First-principles data

MgGeN2 in R3m, +3% biaxial strain in the (10-10) plane
functional: r²SCAN
cell volume per atom: 12 A^3/atom

HfTiMoZn in P4mm, tetragonal
functional: vdW-DF3-opt2
cell volume per atom: 17 A^3/atom

Cd2Pb2BiAs3 in C2
functional: PET-MAD-S 1.6 (machine-learned potential)
cell volume per atom: 32 A^3/atom

Cu$_3$In$_3$SiSe$_8$ in P$\bar{4}$, tetragonal
functional: GGA-PBEsol
cell volume per atom: 24 A^3/atom

ZrSe in P4/nmm
functional: HSE06+D3(BJ)
cell volume per atom: 19 A^3/atom

Pd$_5$Pt in P4/mmm, tetragonal
functional: HSE
remark: doubtful: it relaxed to a cell whose proportions differ from the given one's by over 8%
cell volume per atom: 15 A^3/atom

Al4P2AsSb in Pmm2, at 1.5 GPa
functional: PET-OMAD-S+D3(BJ) (machine-learned potential)
cell volume per atom: 22 A^3/atom

SrMgZn$_2$H$_4$F$_4$ in Cmmm, orthorhombic
functional: r²SCAN
cell volume per atom: 12 A^3/atom